Computed values

1. 1L Ga<sub>2</sub>Se<sub>2</sub>Te (α-In<sub>2</sub>Se<sub>3</sub> prototype, bottom→top Se-Ga-Se-Ga-Te), polar form with its fourfold metal at the bottom, uniform polarization reversal at fixed lattice, starting from fourfold metal below and sixfold above, s = path length over all atoms: r2SCAN+rVV10 (remark: not checked against measurements) electric potential of the vacuum above relative to the vacuum below at s = 4.71 Å 1.47 V